Calculated properties

* N₂O/(2×2)-O/Ir(111) with a quarter monolayer of fcc-site O, molecular adsorption, coverage 0.98 nm⁻²: r2SCAN+rVV10 (remark: not checked against measurements; at best metastable, as a reacted form is lower in r2SCAN+rVV10) adsorption energy (negative if bound) -0.69 eV
* one Bi atom on free-standing pristine monolayer 1H-MoS2: rev-vdW-DF2 on r2SCAN+rVV10 geometries (remark: not checked against measurements; assumes that the spin changes freely) barrier to pass through the sheet from where it lands 7.18 eV
* silicon-I, N-vacancy complex (N_{Si}–Vac_{Si}), most stable geometry for each charge state: DFT-HSE06 (remark: the spin is unsure) relaxation volume (charge -1, Fermi level at the valence band top) -41.3 Å³, relaxation volume (charge -1, Fermi level at the conduction band bottom) -38.5 Å³, slope of the formation energy with tensile biaxial strain in the (001) plane (charge -1, Fermi level at the valence band top, minimum over orientations) 224 meV/%, slope of the formation energy with tensile biaxial strain in the (001) plane (charge -1, Fermi level at the valence band top, maximum over orientations) 365 meV/%, slope of the formation energy with tensile strain under uniaxial stress along [110] (charge -1, Fermi level at the valence band top, minimum over orientations) 40 meV/%, slope of the formation energy with tensile strain under uniaxial stress along [110] (charge -1, Fermi level at the valence band top, maximum over orientations) 300 meV/%
* monoclinic hafnium oxide, C-N pair (C_{O}–N_{O}), charge +1, at a 3-fold site of O, C1 symmetry, local vibrational mode: the only one, mainly a stretch of N-C: DFT-r2SCAN share of the mode's kinetic energy (on the defect's C) 0.57, share of the mode's kinetic energy (on the defect's N) 0.43
* polar orthorhombic (Pca21) Hf0.5Zr0.5O2 with Y on 6.25% of the cation sites and Ta on 6.25% of the cation sites, stress-free, one quasi-random Hf14Zr14Y2Ta2O64 cell, single domain, axis 1 the long one and 3 along the polarization as counted from fluorite: DFT-HSE06 (remark: not checked against measurements) piezoelectric constant e33 -1.36 C/m², piezoelectric constant e31 -2.04 C/m², piezoelectric constant e32 -1.57 C/m², piezoelectric constant e15 -0.32 C/m², piezoelectric constant e24 0.60 C/m²
* CH₂(ads) → CH(ads) + H(ads) on the Rh(111) surface: harmonic transition-state theory on RPBE//rev-vdW-DF2 log10 of the forward rate constant in s⁻¹ (200 °C) 12.7, log10 of the forward rate constant in s⁻¹ (300 °C) 12.8, log10 of the forward rate constant in s⁻¹ (400 °C) 12.8, log10 of the backward rate constant in s⁻¹ (300 °C, per site at unit coverages) 7.8
* gas-phase dissociation Zn(NEtMe)2⁻ → Zn(NEtMe)⁻ + NEtMe: ωB97M-V//ωB97X-D3(BJ) (remark: not checked against measurements; the ion is at best metastable) dissociation energy at 0 K 1.53 eV
* amorphous mixed oxide of indium, gallium and zinc in the atomic proportions 1:1:2, O atom (bonded to 1 In, 1 Ga and 2 Zn; 3.65 Å from the defect) at an O vacancy holding one H (charge +1; as H on metal; the missing O was bonded to 1 In and 2 Zn; nearest metals Zn at 1.8 Å, Zn at 1.9 Å, In at 2.8 Å, Zn at 2.8 Å and Zn at 3.3 Å): HSE06 on r2SCAN geometries (remark: such values missed their lab check; a learned potential made the glass) quadrupole coupling C_Q of ¹⁷O -3.25 MHz